DFT results

We ran ωB97M-V/C-PCM//B3LYP-D4 on the aqueous cleavage of the Si-Si bond of Si(SiH3)(PH2)(OH)-SiH3 (a cluster model of silicon with phosphorus) by HF (3 added explicit waters, c(etchant) = 1 mol/L, along the associative path) (remark: this method missed its lab check) and found that its Δ‡G at 25 °C (greatest increase from the reactants or any preceding local minimum) is 102.9 kJ mol⁻¹ and its lg(k/s⁻¹) per bond from Eyring theory at 25 °C and c(etchant) = 1 mol/L is -5.2.

We ran DFT (r2SCAN) on monoclinic hafnium dioxide (HfO2) (P2_1/c) (baddeleyite phase, a < b < c, β = 100°, under hydrostatic tensile stress) and found that its shortest Hf–O bond length at peak stress among bonds present in the unstrained crystal is 2.06 Å, its maximum Hf–O bond length at peak stress (bonds as defined in the unstrained crystal) is 2.49 Å, its d_min(O–O) at peak stress (neighbor pairs of the unstrained lattice) is 2.57 Å and its longest O–O bond length at peak stress (bonds as defined in the unstrained crystal) is 2.61 Å.

When the P + W system (two neutral atoms in free space) (lowest state identified, atoms colliding head-on, vs. initial relative kinetic energy) is calculated with scalar-relativistic MP2 (remark: not checked against measurements; lacks spin-orbit coupling, which matters here), the apsis of the collision at 1 eV is 1.663 Å, the apsis of the collision at 3 eV is 1.612 Å, the apsis of the collision at 10 eV is 1.490 Å, the apsis of the collision at 30 eV is 1.300 Å and the apsis of the collision at 300 eV is 0.806 Å.

When hexagonal PtZr6Sb2 (P-62m) (DFT-r2SCAN optimised crystal structure) is calculated with r²SCAN + spin-orbit coupling + Boltzmann transport with a constant mean free path (remark: not checked against measurements), the Δρ⊥/ρ0 (orbital, averaged over three axes, Bλ = 100 T·nm) is 1.1 %, the Δρ⊥/ρ0 (orbital, averaged over three axes, Bλ = 1000 T·nm) is 46 %, the orbital Δρ∥/ρ0 averaged over three axes at Bℓ = 100 T·nm is 0.65 % and the orbital Δρ∥/ρ0 averaged over three axes at Bℓ = 1000 T·nm is 23 %.